We ran transition-state theory on r2SCAN+rVV10 on the reaction O-H* + MoCl5 → O-MoCl4* + HCl (with that O pulled off the surface) on hydroxylated monoclinic HfO2(-111), with 2.3 terminal OH and 2.3 bridging OH per nm² (1.31 nm² cell, gas at 10 Pa) (remark: this method missed its lab check on sticking probabilities; a lower path may exist; includes a rearrangement of the surface; other bonds change too; with estimated vibrations) and found that its Arrhenius activation energy at 250 °C, relative to the adsorbed state is 1.17 eV, its log10(A / s⁻¹) for the reaction from the adsorbed state at 250 °C is 13.0 and its base-10 logarithm of the unimolecular rate constant from the adsorbed state in s⁻¹ at 250 °C is 1.8.